DFT results

We ran PET-MAD-S 1.6 (machine-learned potential) on wurtzite MgSe in P6₃mc, #186 and found that its average volume per atom is 26.4 Å³/atom.

When rhombohedral LaYSc₂O₆ in R32, #155 is calculated with SCAN, the calculated band gap E_g is 4.54 eV.

When Si5GeP8 in Cc is calculated with PET-MAD-S 1.6 (machine-learned potential), the bulk modulus B is 63 GPa.

When monoclinic MnFe₂Co in C2/m, #12 is calculated with MEAM (force field), the average volume per atom is 11.7 Å³/atom.

When a two-dimensional structure of CdI₂ (biaxial in-plane strain ε = -0.8%) is calculated with DFT-LDA, the EA is 4.03 eV.

When orthorhombic LaDyFe₂O₆ in Pmc2₁, #26 is calculated with PBE+U, the a-axis lattice constant is 7.828 Å, the b-axis lattice constant is 5.440 Å and the unit cell dimension c is 5.649 Å.

We ran DFT-LDA on InGa3Se4 in P3m1 and found that its harmonic average of the effective mass of holes over crystal directions is 0.154 m_0.

We ran GGA-PBE on tetragonal HfTiN₂ in P4/mmm, #123 and found that its average volume per atom is 10.8 Å³/atom.